| crystal | space group | system | theory | remark | result |
|---|---|---|---|---|---|
| In2Ga5N6Sb | R3m | - | r²SCAN | - | lowest zone-centre optic mode frequency (negative when imaginary) 24.16 cm^-1 |
| Sr2TeI2 | P-3m1 | +2% biaxial strain in the (0001) plane | PET-MAD-S 1.6+D3(BJ) (machine-learned potential) | without LO-TO splitting | highest phonon wavenumber at q = 0 (without LO–TO splitting) 150 cm^-1 |